Calculations on the elementary step HI_ad → H_ad + I_ad on the Mo(110) surface in the presence of 1.8 coadsorbed CH2CHCHCH2 per nm² (in-plane cell area 1.12 nm²) with harmonic transition-state theory on optB88-vdW//rev-vdW-DF2 (remark: the same calculation in rev-vdW-DF2 missed its lab check on clean surfaces' barriers; the layer has a lower arrangement that the search missed; any barrier to entering the layer is left out; the saddle is mainly another motion than the bond's breaking) yield a common logarithm of the reaction probability per surface collision from the gas phase at 300 °C, layer blocking not included of 0.0.